Computed values

formula & space group & system & functional & remark & a_iso(¹¹B) [MHz] & A_dip(¹¹B) (A∥ = A_iso + 2A_dip) [MHz] \\
\hline
h-boron nitride & P6₃/mmc, no. 194 & nitrogen antisite on the boron site complexed with substitutional aluminum on the boron site, at the measured lattice, charge +1, spin 1/2, about C1 symmetry, nucleus: B with 3 N at 1.43 to 1.48 Å, 2.47 Å from the atom with the most spin & HSE06 & in a test radical the isotropic part was over 25% off the all-electron value & -3.52 & 0.83 \\